First-principles data

| Crystal | Method | Remark | Energy of adsorption from the free atom (negative for stable adsorption) [eV] |
|---|---|---|---|
| single ruthenium adatom on ruthenium (0001) with nickel on a quarter of the top-layer lattice sites | r2SCAN+rVV10 | this method missed its lab check on metal adatoms; the added element's arrangement is assumed | -5.399 |